DFT results

Compound; Symmetry; Functional; Result
IrNi3Y2; R-3m; PET-OMat-S (machine-learned potential); "elastic modulus C44 54.02 GPa; Voigt-Reuss-Hill Poisson ratio ν_VRH 0.319; speed of sound (longitudinal, polycrystalline) 4.662 km/s; transverse wave speed c_T in a polycrystalline solid 2.404 km/s; Debye temperature (elastic) 318.0 K"
BrLaO2Pb; I4mm; r²SCAN; "unit-cell edge length a 4.102 Å; lattice constant c 13.28 Å; ρ_calc 6.808 g/cm^3; mean distance to the closest neighbouring atom 2.564 Å; mean Pb–neighbor distance (4 nearest neighbors) 2.377 Å"
InSiY2; Amm2; HSE06; calculated VBM–CBM gap 0.00 eV
ordered YTe0.5Se1.5; P-4m2; optPBE-vdW; V/N 25.1 Å^3/atom